Simulation summary

* Al/Co-terminated CoAl(110) with adsorbed AlH(CH3)2: detailed balance with unit sticking on RPBE//rev-vdW-DF2 (remark: the same calculation in rev-vdW-DF2 missed its lab check on binding energies; some starts fell apart, so it may be short-lived) log10 of the desorption rate constant in s⁻¹ (200 °C) -1.8, log10 of the desorption rate constant in s⁻¹ (300 °C) 1.4, log10 of the desorption rate constant in s⁻¹ (400 °C) 3.6